When Li4CsCl5 (space group P4/nmm) is calculated with PBE, the magnetic moment is 0.00 μB/atom.
We ran PBE+U on MnK2PoO6 (space group Fm-3m) and found that its density is 5.36 g/cm³ and its states at Fermi level is 0.62 per eV per atom.
When BeNi6MnTe (space group Amm2) is calculated with r2SCAN+rVV10, the volume is 12.7 Å³/atom.
When BeTlF3 (space group P21/m) is calculated with r2SCAN+rVV10, the formation energy is -2.90 eV/atom.
We ran r2SCAN on MnLi2Si (space group P4/nmm) and found that its calculated band gap is 0.18 eV.
We ran PBE on Os4YB4 (space group P42/n) and found that its density is 12.97 g/cm³, its energy above competing phases is 11 meV/atom, its cohesive energy is 7.36 eV/atom and its states at Fermi level is 0.82 per eV per atom.
When Cu3Mg2GaO8 (space group R-3m) is calculated with r2SCAN, the magnetic moment is 0.00 μB/atom.
We ran PBE on Cs2PdO2 (space group Cmcm) and found that its magnetic moment is 0.00 μB/atom.
We ran r2SCAN on D024 Pd3Hf and found that its calculated band gap is 0.00 eV.
When Sm(OH)S·2H2O (space group Cm) is calculated with vdW-DF-cx (remark: 4f moments left out), the magnetic moment is 0.00 μB/atom.
We ran r2SCAN+U on MnCs2BrCl4 (space group P4/mmm) and found that its volume is 35.8 Å³/atom.
We ran r2SCAN on Co2CsSe2 (space group I4/mmm) and found that its volume is 23.4 Å³/atom.